First-principles data

According to PBEsol, the In3Sr7N2(010) surface in Cmmm has a γ_surf of 0.63 J/m^2.
At the r2SCAN+rVV10 level, the Ga2Se5(001) surface in C2/m shows a γ_surf of 0.19 J/m^2.
According to r2SCAN, the (10-14) surface of Ho3N2Se in P63/mmc has a γ_surf of 1.33 J/m^2.
According to r2SCAN, the Cu2YSi2(103) surface in I4/mmm has a γ_surf of 1.42 J/m^2.
According to r2SCAN+rVV10, the Al2SeS(10-11) surface in P3m1 (remark: perhaps lowered by a distortion) has a γ_surf of 0.20 J/m^2.
At the r2SCAN+U level, the (100) surface of ZnCo2O4 in Fd-3m (no spin) shows a γ_surf of 2.04 J/m^2.
According to r2SCAN, the NaGeBO4(100) surface in I-4 has a γ_surf of 1.48 J/m^2.
According to r2SCAN, a (112)-oriented surface of permingeatite (Cu3SbSe4) has a γ_surf of 0.31 J/m^2.
At the r2SCAN+rVV10 level, the CuBiTe2(11-20) surface in P3m1 shows a γ_surf of 0.44 J/m^2.
According to r2SCAN+rVV10, the (1-10) surface of As2OSe2 in P-1 has a γ_surf of 0.29 J/m^2.
According to r2SCAN+rVV10, the beta-tellurium trioxide(01-12) surface has a γ_surf of 1.58 J/m^2.
According to r2SCAN+rVV10, the (0001) surface of InAlSe3 in P61 (remark: may be polar) has a γ_surf of 0.50 J/m^2.
According to r2SCAN+rVV10, the ScSb3S6(10-11) surface in R-3 has a γ_surf of 0.38 J/m^2.
At the r2SCAN level, the RuZnLaSrO6(100) surface in Pc (remark: may be polar) shows a γ_surf of 1.27 J/m^2.
At the r2SCAN level, a (210)-oriented surface of zirconium oxysulfide (ZrOS) in P213 shows a γ_surf of 1.06 J/m^2.
At the r2SCAN+U level, the Rh2TeO6(013) surface in Pnnm shows a γ_surf of 1.48 J/m^2.
At the r2SCAN+rVV10 level, the AlZnON(010) surface in Pmc21 shows a γ_surf of 1.95 J/m^2.
At the r2SCAN level, the Y4C5(210) surface in Pbam shows a γ_surf of 1.33 J/m^2.
According to r2SCAN, the (0001) surface of C14 MgCo2 in P63/mmc has a γ_surf of 1.77 J/m^2.
At the r2SCAN level, the Ta7GdO19(10-12) surface in P-6c2 shows a γ_surf of 1.29 J/m^2.
According to r2SCAN, the Zr4N5(100) surface in I4/m has a γ_surf of 1.47 J/m^2.
According to r2SCAN, the Gd3WO9B(21-30) surface in P63 has a γ_surf of 1.12 J/m^2.
According to r2SCAN, the BeMo2(112) surface in I4/mcm has a γ_surf of 3.16 J/m^2.
According to r2SCAN+rVV10, the (11-1) surface of RbIn2As2 in C2/m has a γ_surf of 0.42 J/m^2.
At the r2SCAN level, the Zn3Sr2O5(112) surface in Immm shows a γ_surf of 1.00 J/m^2.
At the r2SCAN level, the (110) surface of Li5TaO5 in C2/m shows a γ_surf of 0.81 J/m^2.
According to r2SCAN, the PbAgY(21-31) surface in P-62m has a γ_surf of 1.02 J/m^2.
At the r2SCAN level, the ZnNi3Ce2Si4(112) surface in P-4m2 shows a γ_surf of 1.50 J/m^2.
At the r2SCAN level, the α-iron(211) surface shows a γ_surf of 2.58 J/m^2. As measured, Fe (Im-3m) has a mean surface energy of 1.95 J/m² (in ultra high vacuum or helium).
At the r2SCAN+rVV10 level, the (10-14) surface of YThAs2 in R-3m shows a γ_surf of 0.99 J/m^2.
According to r2SCAN+rVV10, the (110) surface of AgMg2AlS4 in Pmn21 has a γ_surf of 0.60 J/m^2.
At the PBEsol level, the (10-10) surface of HfZnGa in P-6m2 shows a γ_surf of 1.74 J/m^2.